LaPdCuSn2 (space group P21/m) by MGGAC -> electronic density of states near the Fermi level (within about 0.2 eV) 0.414 states/eV per atom
(100) Ag5Al3 surface (space group C2/m), 9.2 Å thick by hybrid DFT (HSE06) -> electronic density of states near the Fermi level (within about 0.2 eV) 0.278 states/eV per atom
Y2PdSe (space group R-3m) by hybrid DFT (HSE06) -> electronic density of states near the Fermi level (within about 0.2 eV) 0.556 states/eV per atom, average v_F 4.178 10⁵ m/s
VSiTe (space group P4/nmm), 2D sheet, 1-layer slab by rMS-RPBEl -> electronic density of states near the Fermi level (within about 0.2 eV) 0.589 states/eV per atom
Sn2Te3 (space group R-3m), sheet, 2 layers by DFT-PBEsol (remark: doubtful) -> electronic density of states near the Fermi level (within about 0.2 eV) 0.532 states/eV per atom
FeRhSe2 (space group P-4m2), 2D sheet, 1-layer slab by HSE06+D3(BJ) -> electronic density of states near the Fermi level (within about 0.2 eV) 0.300 states/eV per atom
La4As2TeS (space group Imma), (110) surface, 15.3 Å film by DFT (r2SCAN) -> electronic density of states near the Fermi level (within about 0.2 eV) 0.458 states/eV per atom
NbMnCoGa (space group F-43m), (110) surface, 4.2 Å film by DFT (LDA) -> electronic density of states near the Fermi level (within about 0.2 eV) 1.116 states/eV per atom, spin polarisation in the vicinity of the Fermi level -52.02 %, maximum atom-resolved spin moment 1.881 μB
NiAu5, (100)-oriented film, ~13 Å thick ({100} of the parent tetragonal lattice) by HSEsol+SOC -> electronic density of states near the Fermi level (within about 0.2 eV) 0.370 states/eV per atom
CrRh3 (space group P-6m2) by DFT (r2SCAN) -> electronic density of states near the Fermi level (within about 0.2 eV) 1.087 states/eV per atom, average v_F 3.631 10⁵ m/s
(100) PtTe5 surface (space group P2/m), 20.4 Å thick by DFT (r2SCAN) -> electronic density of states near the Fermi level (within about 0.2 eV) 0.421 states/eV per atom
HfPd3, (0001)-oriented film, thickness ≈ 12 Å by DFT-PBEsol -> electronic density of states near the Fermi level (within about 0.2 eV) 0.249 states/eV per atom
Pt3Ga, (101)-oriented film, thickness ≈ 9 Å by DFT-PBEsol -> electronic density of states near the Fermi level (within about 0.2 eV) 0.740 states/eV per atom
Ta2Nb, (10-10)-oriented film, slab thickness ca. 12 Å, Miller indices {211} referred to the underlying cubic lattice by SCAN+rVV10 -> electronic density of states near the Fermi level (within about 0.2 eV) 1.392 states/eV per atom
(110) TiTcCoSn surface (space group F-43m), 8.7 Å thick by DFT-PBEsol -> electronic density of states near the Fermi level (within about 0.2 eV) 0.799 states/eV per atom
Sc2MnFeCGe2 (space group Cm) by DFT (LDA) -> electronic density of states near the Fermi level (within about 0.2 eV) 0.777 states/eV per atom, spin polarisation in the vicinity of the Fermi level -2.35 %, maximum atom-resolved spin moment 0.691 μB
(001) MgLa2 surface (space group Cmcm), 8.6 Å thick by HSE12s (remark: doubtful: the cells may differ in a second way, such as a distortion that only some of them made, so their differences needn't come from the stated change) -> electronic density of states near the Fermi level (within about 0.2 eV) 1.365 states/eV per atom
Au2Al, (001)-oriented film, thickness ≈ 11 Å by WC -> electronic density of states near the Fermi level (within about 0.2 eV) 0.294 states/eV per atom
HfTa5Mo4 (space group P4/mmm) by DFT (r2SCAN) -> electronic density of states near the Fermi level (within about 0.2 eV) 0.889 states/eV per atom
(110) RuNi8 surface (space group I4/mmm), 10.5 Å thick by hybrid DFT (HSE06) (remark: doubtful: the cells may be in different spin or electronic states, so their differences needn't come from the stated change) -> electronic density of states near the Fermi level (within about 0.2 eV) 0.216 states/eV per atom, spin polarisation in the vicinity of the Fermi level 16.11 %
V2MoMn (space group Fm-3m), (110) surface, 4.2 Å film by hybrid DFT (HSE06) -> electronic density of states near the Fermi level (within about 0.2 eV) 0.780 states/eV per atom
NiAlP (space group F-43m) by DFT (LDA) -> electronic density of states near the Fermi level (within about 0.2 eV) 0.187 states/eV per atom, average v_F 5.084 10⁵ m/s
(110) Rh2CoSe6 surface (space group C2/m), 14.3 Å thick by DFT (r2SCAN) -> electronic density of states near the Fermi level (within about 0.2 eV) 0.413 states/eV per atom
(11-20) Y4PtZn2Al surface (space group R-3m), 12.4 Å thick by DFT (r2SCAN) -> electronic density of states near the Fermi level (within about 0.2 eV) 0.623 states/eV per atom